Computed values

Within PBEsol, the CuAg2Mg(100) surface [I4/mmm, tetragonal] (8.0 Å thin film) is found to have a density of states within about 0.2 eV of the Fermi level of 0.344 states/eV per atom. The (110) surface of Si2C [I41/amd] (4.6 Å film) was studied in LDA, where its density of states within about 0.2 eV of the Fermi level equals 0.197 states/eV per atom. Within HSE06, the Al8W3(100) surface [C2/m, monoclinic] (4.5 Å thin film) is found to have a density of states within about 0.2 eV of the Fermi level of 0.387 states/eV per atom. Within PBEsol, the CuBa(11-20) surface [R-3m, rhombohedral] (6.6 Å thin film) is found to have a density of states within about 0.2 eV of the Fermi level of 0.781 states/eV per atom. Np2NSb [R-3m, rhombohedral] was studied in PBEsol+SOC, where its density of states within about 0.2 eV of the Fermi level equals 2.038 states/eV per atom, its largest spin moment on one atom equals 2.906 μB and its largest orbital moment on one atom, in size equals 2.432 μB. the ZnNiPdSr(11-20) surface [R3m, rhombohedral] (4.3 Å thin film) was studied in LDA, where its density of states within about 0.2 eV of the Fermi level equals 0.608 states/eV per atom. Sc4Y [I4/mmm, tetragonal] was studied in rMS-RPBEl, where its density of states within about 0.2 eV of the Fermi level equals 1.957 states/eV per atom. the AlZn2Pd5(100) surface [I4/mmm, tetragonal] (10.0 Å thin film) was studied in BEEF-vdW, where its density of states within about 0.2 eV of the Fermi level equals 0.352 states/eV per atom.